DFT results

Compound, Case, Theory, "Distance from the Pb atom to its nearest neighbour, Te (charge -2) [Å]", Displacement of the Pb atom from the lattice site (charge -2) [Å]
hexagonal MoTe2, substitutional lead on the molybdenum site (Pb_Mo), HSE06 hybrid DFT, 2.95, 0.11